Calculated properties

## PdPtTeO6 (space group P-31c)
r²SCAN shifted to the HSE06 gap results
refractive index at 589 nm (across c): 2.73
refractive index at 589 nm (along c): 2.64